Mg2FeGa3 [Cmcm], (110) surface, 9.0 Å film | DFT-HSE06 | mean density of states in a window of roughly ±0.2 eV centred on EF: 0.271 states/eV per atom | spin polarisation in the vicinity of the Fermi level: 10.68 %
Ni8Cu [I4/mmm], neutral Cu-on-Ni antisite (next to 2 Cu and 10 Ni), 27-atom cell | r2SCAN+rVV10 | mean density of states in a window of roughly ±0.4 eV centred on EF: 1.128 states/eV per atom | spin polarisation in the vicinity of the Fermi level: -73.54 % | total magnetic moment per cell: 16.51 μB | maximum spin magnetic moment on a single atom: 0.784 μB